Simulation summary

compound, space group, case, method, remark, result
Ag4FeSbO6, C2/c, -, PBE+U, -, enthalpy of formation -1.08 eV per atom
barium zinc fluoride (BaZnF4), Cmc21, -0.5% uniaxial strain along [100], HSE06@PBE, -, computed energy band gap 7.13 eV
Bi1 F1 S2 Sr1, P4/nmm, -, rev-vdW-DF2, -, enthalpy of formation -1.94 eV per atom
cubic perovskite barium ruthenium trioxide, Pm-3m, on the lattice of SrRuO3, PBEsol, -, D(E) averaged from about 0.2 eV below to about 0.2 eV above EF 0.699 states/eV per atom; spin polarization ratio near the Fermi energy 2.30 %; largest atomic spin magnetic moment 0.678 μ_B
ordered W0.25Mo0.75S2, P63/mmc, -, HSE06@PBE, -, computed energy band gap 1.29 eV
Hf1 O8 Si1 Zr2, C222, on the lattice of HfZr2TiO8, PBEsol, -, mean nearest-neighbor separation 1.953 angstrom; Si-site bond length averaged over the 6 nearest neighbours 1.875 angstrom
Ag3 O3 Sb1, R3c, -, mBJ, -, direction-averaged hole mass mh (harmonic mean) 1.538 m_e
MgZn3O4, Pmm2, -1.6% uniaxial strain along [100], PBEsol, -, volume per atom 11.8 A^3/atom
Au1 Co4 Ga1 S8, F-43m, at 2 GPa, B3LYP, -, computed energy band gap 1.91 eV
ZrMo3Te8, Pm, at 2 GPa, LDA, -, D(E) averaged from about 0.4 eV below to about 0.4 eV above EF 0.502 states/eV per atom
Ge3 Pb1 Se4, Pm, -, LDA, -, effective mass of electrons 0.46 m_e
FeN, Fm-3m, -, HSE06, not the ground state, computed energy band gap 0.00 eV